{"compound": "CO2-III", "space_group": "Cmce", "system": "at 1 GPa", "method": "HSE06+D3", "computed band gap [eV]": 8.41}
{"compound": "Zn3HgS2Se2", "space_group": "No. 160", "method": "MACE-MPA-0 (machine-learned potential)", "lowest optical phonon at the zone centre (negative if imaginary) [cm⁻¹]": 24.26}
{"compound": "Ti2Se3Te", "space_group": "No. 187", "method": "PBEsol+DMFT", "largest lasting moment of a d shell in the paramagnet [μB]": 0.116, "largest instantaneous moment of a d shell [μB]": 1.569, "mass enhancement of the quasiparticles": 1.118}
{"compound": "cubic VCaO3", "space_group": "No. 221", "method": "SCAN", "remark": "doubtful", "magnetic moment [μB/atom]": 0.19}